First-principles data

Compound	Case	Method	Remark	Excess energy of Fe on a substitutional site over the most favorable Fe configuration there [eV]	E(Fe_Cu + V_Cu pair) − E(most stable Fe state there) [eV]	Energy of interstitial or interstitialcy Fe above the most favourable Fe configuration there [eV]
Fe diffusion along the coincidence interface of Cu(111) with β-Si3N4(0001)	matched at 9:1 surface cells, rotated by 0°, Si3N4 strained by -0.3% and -0.3%	RPBE	the same calculation in r2SCAN missed its lab check; an idealized interface	0.00	0.56	0.29